First-principles data

Formula	System	Functional	Remark	Lower limit of log10 of the uptake rate on bare Si over that on SiOCH (500 °C)	Lower limit of log10 of the uptake rate on bare Si over that on SiOCH (600 °C)	Upper limit of log10 of the uptake rate on bare Si over that on SiOCH (500 °C)	Upper limit of log10 of the uptake rate on bare Si over that on SiOCH (600 °C)
bare Si(100), with buckled dimers (p(2×2)) versus methylated amorphous SiO2 (a model of SiOCH), with 2.8 Si-CH3 and 1.4 OH per nm²	initial uptake of Si2H6 with no inhibitor, precursor at 10 Pa	transition-state theory on rev-vdW-DF2//r2SCAN+rVV10 (no better than guessing on published processes)	this method missed its lab check on sticking probabilities; first steps on ideal surfaces, not a film's selectivity; one patch of a glass that a learned potential made; the limits are for a further step that takes 1 s or no time; the slab may have a lower form; this approach missed its lab check on selectivity	7.5	6.8	9.6	8.4